| Crystal | Case | Functional | Remark | Surface-normal component of the infrared intensity per cell [km/mol] |
|---|---|---|---|---|
| alpha-cristobalite SiO2 (101) surface carrying 4.9 × 10¹⁴ single silanols/cm² | band of the rock of CH3 bonded to Si (mixed with the antisymmetric Si-C stretch of CH3 bonded to Si; the 2nd highest in wavenumber of 3 such; 2 modes per cell) at the reacting site before the step O-SiMe3* + MoO2Cl2 → O-MoO2Cl* + SiMe3Cl (earlier: SiMe3(NMe2) binds at O-H and loses NMe2 as HNMe2), 1.6 nm² cell | GGA-PBEsol | not checked against measurements | 0.2 |